Computed values

conversion of adsorbed CH₂CHO and adsorbed oxygen into adsorbed CHCHO and adsorbed OH on Mo(321) | rev-vdW-DF2 (remark: not checked against measurements) | ΔE_rxn (species adsorbed separately) 0.33 eV
OOH* → O₂* + H* on Rh(111) | rev-vdW-DF2 (remark: not checked against measurements; a bond is so stretched that an adsorbate may be little more than its pieces) | ΔE_rxn (species adsorbed separately) -0.44 eV
CHCHCHCHCH* → CHCHCHCCH* + H* on Cu(111) | r2SCAN+rVV10//rev-vdW-DF2 (remark: not checked against measurements) | ΔE_rxn (species adsorbed separately) 0.43 eV
clean Ru(0001), reaction PhSH → S* + C6H5* + H* (in which further bonds part too; PhSH = benzenethiol), 1.01 nm² cell | RPBE//r2SCAN+rVV10 (remark: not checked against measurements; other bonds change too) | reaction energy with the products still adsorbed, referenced to the separated reactants -2.81 eV
HN(CH₃)₂(ads) → N(CH₃)₂(ads) + H(ads) on NiAl(110) with mixed Al/Ni termination | optB88-vdW//rev-vdW-DF2 (remark: not checked against measurements) | ΔE_rxn (species adsorbed separately) 0.38 eV
HCN_ads → CN_ads + H_ads on silicon-terminated TiSi₂(111) with the C54 structure | rev-vdW-DF2 (remark: not checked against measurements; the surface itself rearranges) | ΔE_rxn (species adsorbed separately) 0.56 eV
non-crystalline SiO₂ with 4.1 surface OH per nm², reaction O-H* + (O)2AlMe* → (O)3Al* + CH4 (later ligand exchange; following O-H* + AlMe3 → O-AlMe2* + CH4 and then O-H* + O-AlMe2* → (O)2AlMe* + CH4; the grafted Al is bonded to two O and one OH of the surface), 1.45 nm² cell | ωB97M-V//r2SCAN+rVV10 with a CCSD(T) cluster correction (remark: not checked against measurements; one patch of a glass that a learned potential made) | E_rxn to fully separated products 0.03 eV
non-crystalline HfO₂ with 6.7 surface OH groups per square nanometer, reaction O-H* + Hf(MeCp)2Me(OMe) → O-Hf(MeCp)2Me* + MeOH (Hf(MeCp)2Me(OMe) = methoxo(methyl)bis(methylcyclopentadienyl)hafnium) at a full inhibitor layer of butylphosphonic acid (bound by BuPO3H2 + OH* → PC4H10O3* + H2O; 3.3 per nm²), less one molecule per cell,, 1.19 nm² cell | HSE06-D3(BJ)//r2SCAN+rVV10 (remark: not checked against measurements; a product has no bond to the surface, and might desorb; one patch of a glass that a learned potential made) | reaction energy with the products still adsorbed, referenced to the separated reactants -0.51 eV | energy of the separated products relative to the separated reactants -0.07 eV